O vacancy near the SiO2/Si0.75Ge0.25(110) interface, with Si0.75Ge0.25 strained to Si, 4.3 Å into the amorphous SiO2 from interface 1, at a site bonded to 2 Si / HISS (remark: one site in one model; one charge is only metastable; the same calculation in HSE06 missed its lab check) / (+2/+1) charge transition level above the VBM of Si0.75Ge0.25: -0.37 eV / (+2/0) charge transition level above the VBM of Si0.75Ge0.25: -1.42 eV / (+1/0) charge transition level above the VBM of Si0.75Ge0.25: -2.48 eV